Computed values

- m-Hf0.5Zr0.5O2 (110) slab in vacuum (P21/c, 8 cation layers), alternating Hf/Zr planes, under +3% in-plane biaxial strain, no adsorbates: PBEsol on r2SCAN+rVV10 geometries (remark: not checked against measurements) surface energy (mean of both faces, relative to the equally strained crystal) 1.36 J/m², energy relative to the bulk monoclinic (P21/c) phase without strain 496.8 meV per cation, energy of the equally strained crystal that it was cut from relative to the bulk monoclinic (P21/c) phase without strain 66.4 meV per cation, magnitude of the difference between its faces' vacuum levels 0.01 eV
- a free-standing (110) film of 8 cation layers cut from polar orthorhombic (Pca21) HfO2, polar axis c, with 3 NH3 taken up on each face per 36 Å² cell: one-shot HSE06 on r2SCAN+rVV10 orbitals and geometries (remark: not checked against measurements) surface energy (mean of both faces, relative to the crystal and free NH3 at 0 K) 0.33 J/m², energy relative to the bulk monoclinic (P21/c) phase and free NH3 at 0 K 166.0 meV per cation, energy of the crystal that it was cut from relative to the bulk monoclinic (P21/c) phase 71.9 meV per cation, energy change from the bare film (per NH3 taken up, negative if favorable) -1.018 eV